TiHfB2 [Amm2]; r2SCAN+rVV10; density of states within about 0.2 eV of the Fermi level 0.478 states/eV per atom; mean Fermi velocity 4.309 10⁵ m/s; Drude plasma energy (mean over directions) 4.787 eV; resistivity times mean free path, ρλ (mean over directions) 10.62 10⁻¹⁶ Ω m²
MgTaPt2 [P4/mmm]; HSE03+SOC; density of states within about 0.2 eV of the Fermi level 0.308 states/eV per atom; mean Fermi velocity 6.999 10⁵ m/s
Hf₂TaNi [P4/mmm, #123]; optPBE-vdW; density of states within about 0.2 eV of the Fermi level 0.811 states/eV per atom; mean Fermi velocity 3.460 10⁵ m/s
CsCl-type iron monosilicide, (111)-plane biaxial strain: +1%; DFT-HSE06; density of states within about 0.2 eV of the Fermi level 0.048 states/eV per atom; energy relative to the unstrained cell 2.241 meV/atom; mean in-plane stress, positive in tension 3.561 GPa
ScTiNi₄Al₂ [P4/mmm, #123], constrained to the ScTiCu₄Al₂ lattice; DFT-r2SCAN; density of states within about 0.2 eV of the Fermi level 0.663 states/eV per atom
Lu₂PtO₂ [I4/mmm, #139], constrained to the La₂PtO₂ lattice; MS2; density of states within about 0.2 eV of the Fermi level 0.095 states/eV per atom
Ru3Cu2Al5 [P4/mmm]; DFT-r2SCAN; density of states within about 0.2 eV of the Fermi level 0.485 states/eV per atom
BeAg2SnTe4 [I-42m], +0.75% shear strain between [100] and [001]; DFT-r2SCAN; density of states within about 0.2 eV of the Fermi level 0.094 states/eV per atom; energy relative to the unstrained cell 0.117 meV/atom; shear stress 0.167 GPa
VPtAl₂ [P4/mmm, #123]; HISS; density of states within about 0.2 eV of the Fermi level 0.530 states/eV per atom; mean Fermi velocity 4.272 10⁵ m/s; elastic constant C11 179.3 GPa; elastic constant C12 259.1 GPa; elastic constant C13 138.7 GPa; elastic constant C33 268.4 GPa
SrLuSb [I4/mmm, #139]; DFT (LDA); density of states within about 0.2 eV of the Fermi level 1.095 states/eV per atom
YRu₂Ga₃ [P6/mmm, #191]; MS2; density of states within about 0.2 eV of the Fermi level 1.044 states/eV per atom
Ti2AlC [R3m]; DFT-PBEsol; density of states within about 0.2 eV of the Fermi level 0.348 states/eV per atom; mean Fermi velocity 4.128 10⁵ m/s